DFT results

CsKH2 in R-3m; PBEsol; theoretical band gap Eg 2.28 eV